Simulation summary

ZnIn2SnCl6 in P1 by r²SCAN+rVV10 => effective mass of electrons 1.90 mₑ